{"formula": "ZnIn3", "sg": "R-3m, no. 166", "xc": "r²SCAN", "ρ [g/cc]": 7.14, "cohesive energy per atom [eV atom⁻¹]": 2.12, "Fermi-level density of states [per eV per atom]": 0.37}
{"formula": "BaNiSb3", "sg": "Pm-3m, no. 221", "xc": "r2SCAN+rVV10", "ρ [g/cc]": 6.83, "ΔE vs. competing phases [meV per atom]": 344, "cohesive energy per atom [eV atom⁻¹]": 3.41, "Fermi-level density of states [per eV per atom]": 0.78}